Calculated properties

Compound & Space group & Functional & Real permittivity ε′ at 633 nm & Imaginary dielectric function ε2(633 nm) \\
\hline
BaAu3P & Cmcm, no. 63 & r2SCAN & -0.31 & 16 \\
Zr6CuBi2 & P-62m, no. 189 & r2SCAN & 6.8 & 21 \\